crystal & symmetry & case & theory & remark & density of electronic states g(E) within roughly 0.4 eV on either side of the Fermi level [states/eV per atom] \\
\hline
Ir$_4$Si$_5$ & No. 11 & Sn$_{\mathrm{Ir}}$ center (next to 3 Ir and 7 Si), 1 out of 16 & r2SCAN meta-GGA & - & 0.179 \\
AgPdF$_6$ & No. 2 & O$_{\mathrm{F}}$ center (site 1 of 6), 1 out of 36 & DFT (PBEsol) & doubtful: the average over energy may be far from the value at the Fermi level itself, and can even change the other way & 0.561 \\
Sn$_{12}$Ge$_{29}$As & No. 8 & - & r2SCAN meta-GGA & - & 0.117 \\
ScCu2Ag3 & Imm2 & - & r2SCAN meta-GGA & - & 0.515 \\
TaNb2Si2 & P4/mbm & neutral Si vacancy, 30-atom cell & DFT (PBEsol) & - & 0.487 \\
Sc$_8$Ge$_3$BiTe$_4$ & No. 166 & Si$_{\mathrm{Ge}}$ center, 1 out of 6 & MGGAC & - & 0.231 \\
TaZrHfS$_6$ & - & freestanding sheet & r2SCAN meta-GGA & - & 0.379 \\
SnGe$_5$ & No. 25 & neutral Ge$_{\mathrm{Sn}}$ center, 24-atom host supercell & DFT (PBEsol) & - & 0.067 \\